Computed values

compound & symmetry & theory & result \\
\hline
NaTl₂UCl₆ & C2/m, No. 12 & r2SCAN+U & U atomic magnetic moment μ(U) 2.71 μ_B \\
LaBiV₂O₈ & I4̄m2, No. 119 & r2SCAN meta-GGA & splitting of the top two valence bands 0.24 eV \\
ZrIr7 & Fm-3m & r2SCAN meta-GGA & wavelength of the reflectance dip 450 nm; reflectance at the local minimum of the reflection spectrum 59 % \\
Sc2MnAl3 & P63/mmc & r2SCAN meta-GGA & mean atomic volume 17.7 A^3/atom \\
Ba₃Sr₂Bi₃ & P6₃/mcm, No. 193 & r2SCAN+rVV10 & mean atoms-in-molecules (AIM) basin volume for Ba 34.5 Å³; mean atoms-in-molecules (AIM) basin volume for Sr 23.1 Å³; mean atoms-in-molecules (AIM) basin volume for Bi 57.6 Å³ \\
AgSe6Cl2 & P-1 & r2SCAN+rVV10 & maximum local spin magnetic moment μ_spin within a sphere 0.22 μ_B \\
Ca₃PuO₆ & R3̄, No. 148 & r2SCAN+U & number of electrons in occupied 6d states per Pu atom 1.6; Pu 6d-band center vs. VBM (occupied states) -3.53 eV; number of electrons in occupied 5f states per Pu atom 4.7; Pu 5f-band center vs. VBM (occupied states) -2.02 eV; number of electrons in occupied 2p states per O atom 4.9; O 2p-band center vs. VBM (occupied states) -2.39 eV \\
Mg₃Rh₃Ge & R3̄m, No. 166 & r2SCAN meta-GGA & worst-axis resistivity scaling figure of merit ρ_0 × λ 30.6 ×10⁻¹⁶ Ω m² \\